DFT results

[DFT-HSE06] LuGaO3 (lutetium gallium oxide) in P63cm: volume = 11.9 A^3/atom